Compound	Symmetry	System	Method	Result
tribarium silicate (Ba3SiO5)	I4/mcm	tellurium replacing silicon, 1 in every 4 substituted	HSE06	substitutional energy 7.36 eV
Sc5RuAu4 intermetallic	P4/mmm	-	HSE06	calculated band gap 0.00 eV